Simulation summary

Compound	Space group	System	Method	Remark	Result
CuGeO3	C2/m	2D sheet, 2-layer	rVV10	not the ground state	magnetization M 0.20 μ_B/atom
Hf4Ru	P-1	-	r2SCAN	-	average volume per atom 19.9 Å³/atom
SrHfSb2	R-3m	-	r2SCAN	-	average volume per atom 30.1 Å³/atom
InGa2Te3	-	neutral Te vacancy (VTe) (site 2 of 6) in a sheet, relative to the pure elements, supercell of 36 atoms	HSE06	doubtful: it includes the strain energy of another functional's geometry	defect formation energy 2.43 eV
Mg4CdHgSe6	P1	-	MACE-MPA-0+D3(BJ) (machine-learned potential)	-	formation energy per atom -0.96 eV/atom
BaAu	Pnma	(100) surface, 12.4 Å film	PBEsol	-	surface energy γ 0.62 J/m2
W4Ta7Mo5	P-43m	-	MS2	-	average volume per atom 16.3 Å³/atom
Rb2PdH4 (100) surface	P42/mnm	8.7-Å-thick slab	PBEsol	-	ionization potential 4.49 eV
V2Ga3Si	Fdd2	-	PBEsol	-	average volume per atom 15.8 Å³/atom
Sc2Cu2In	P4/mbm	(100) surface, 14.3 Å film	SCAN+rVV10	-	DOS within ~0.2 eV of EF 0.801 states/eV per atom
FeIr4Zn	P4/mmm	-	PBEsol+DMFT	not the ground state	largest local d moment surviving at long times in the paramagnet 1.293 μ_B; largest instantaneous d-shell magnetic moment 2.176 μ_B; quasiparticle mass enhancement factor m*/mb 1.628
Ta2NbW4	Cm	neutral W vacancy (VW) (site 3 of 4), simulation box of 28 atoms	r²SCAN+D3(BJ)	-	DOS within ~0.4 eV of EF 0.707 states/eV per atom
SrZrAs2O8	C2/m	P atom occupying an As lattice site (PAs), sublattice concentration 1/6	HSE06	-	theoretical widest band gap in the vicinity of the Fermi level 5.605 eV; theoretical HOMO-LUMO gap 5.605 eV
Ag2GeTe3 (110) surface	Cmc21	13.2-Å-thick slab	HISS	-	theoretical direct gap Eg,dir 1.470 eV
HgZnSTe	I212121	neutral Hg vacancy, 32-atom cell	HSE06	-	theoretical widest band gap in the vicinity of the Fermi level 1.470 eV; theoretical HOMO-LUMO gap 1.470 eV
YScAlN3	P3m1	Zn substituting for Al (site 1 of 2), 1 in 8	HSE06	-	theoretical HOMO-LUMO gap 0.000 eV
La3Cu (110) surface	P4/mmm	12.8-Å-thick slab	SevenNet-l3i5 (machine-learned potential)	-	surface energy γ 0.43 J/m2
CdSnHg2Se4	Pmn21	-	PBEsol	-	formation energy per atom -0.25 eV/atom
Hg2ZnTe3 (010) surface	Cc	20.3-Å-thick slab	r2SCAN	-	surface energy γ 0.22 J/m2
TaNb3AsP3	Cm	N substituting for P (site 5 of 6), 1 in 12	HSE06	doubtful: it includes the strain energy of another functional's geometry	substitution energy 1.85 eV
SrInAlGe2 (11-20) surface	P3m1	6.5-Å-thick slab	HSE06	-	theoretical direct gap Eg,dir 0.212 eV
wolframite InTaO4	-	Zn atom occupying a Ta lattice site (ZnTa), sublattice concentration 1/4	PBEsol	-	net spin magnetization integrated over the cell 3 μ_B; largest atomic spin magnetic moment 0.597 μ_B
RbKSe5	Cm	-	r²SCAN+D3(BJ)	-	effective mass of electrons 0.49 m0
In2S	R-3m	neutral In vacancy (VIn) (3-fold site), simulation box of 24 atoms	PBEsol	-	DOS within ~0.4 eV of EF 0.331 states/eV per atom